First-principles data

With HSE06 hybrid DFT, we obtain for S_O (site 2 of 2) in KSrNb2O6 (Cmmm) (1-in-18 replacement) a substitution energy of 4.16 eV.

With GGA-PBEsol, we obtain for a neutral Ir-on-In antisite in Ir3RhIn4 (I4/mmm) (32-atom cell) a density of states within about 0.4 eV of the Fermi level of 0.589 states/eV per atom.

Calculations on Te substituting for Pt in 1T-PtSe2 (P-3m1) (1 in 9) with SevenNet-l3i5 (machine-learned potential) (remark: doubtful: it includes the strain energy of another functional's geometry) yield a substitution energy of 1.11 eV.

With GGA-PBEsol, we obtain for the (010) surface of MgCdTe2 (Cm) (6.9 Å film) an ionization potential of 5.49 eV.